PBEsol predicts that NaCrO2 in C2/m (+3% biaxial strain in the (001) plane, other dimensions held) has a net magnetization of 0.0 μ_B/atom.
PBE gives ordered Sn₀.₁₂₅Si₀.₃₇₅Ge₀.₅ in Amm2, orthorhombic a minimum optical phonon frequency ω_min at the Γ point (imaginary modes negative) of 40.64 cm^-1.
revPBE predicts that Ta₂Ba₂O₇ in Fd3̄m, cubic (remark: doubtful: it includes the strain energy of another functional's geometry) has a formation energy of -2.8 eV atom⁻¹.
PBEsol gives AlB2-type ScB₂ ([112̄0] axis strained by +2%, remaining dimensions unchanged) a minimum optical phonon frequency ω_min at the Γ point (imaginary modes negative) of 415.4 cm^-1.
HSE06@PBE gives ordered Sn₀.₅Ge₀.₅O₂ in P2/c, monoclinic a computed smallest valence-to-conduction band gap at the same k-point of 2.877 eV.
LDA predicts that PbSiGe2 in P3m1 has a cell volume per atom of 25 Å³/atom.
MACE-MPA-0 (machine-learned potential) gives ScZnAlO4 in R3m a formation energy of -2.6 eV atom⁻¹.
GW (G0W0 from PBE) predicts that Cu2O in Pn-3m (-1.5% uniaxial strain along [111]) (remark: doubtful: the result may have an error that comes from the set-up or the analysis) has a computed smallest valence-to-conduction band gap at the same k-point of 1.060 eV. Experimentally, unstrained Cu2O (Pn-3m) has a band gap of 2.1 eV (direct).
LDA gives Mo₂W₂Se₃Te₅ in Pm, monoclinic (-0.75% (001) biaxial strain) a D(E) averaged from about 0.4 eV below to about 0.4 eV above E_F of 0.303 states/eV per atom.
PBE gives HgLu in Pm3̄m, cubic (with the lattice vectors of LuAu) a Debye temperature (elastic) of 192.7 K.
LDA predicts that ScB₅N₆ in Amm2, orthorhombic (remark: doubtful: it includes the strain energy of another functional's geometry) has a formation energy of -1.3 eV atom⁻¹.
PBEsol predicts that AlIn₂SbAs₂ in P3m1, trigonal (-0.8% (0001) biaxial strain) has a cell volume per atom of 28 Å³/atom.
PET-MAD-S 1.6 (machine-learned potential) predicts that Nb₂Hf₂CN₃ in R3̄m, rhombohedral has a bulk modulus B of 239 GPa.
rev-vdW-DF2 gives ScGe2SbSe5 in P3m1 (remark: doubtful) an average electron effective mass of 0.58 m_0.
MACE-MPA-0 (machine-learned potential) gives TaMoC₂ in P3̄m1, trigonal (remark: without LO-TO splitting) a top zone-centre optical mode of 620 cm^-1.
GW (G0W0 from PBE) predicts that HfZrPb₂O₆ in P4/mmm, tetragonal has a computed VBM–CBM gap of 2.6 eV.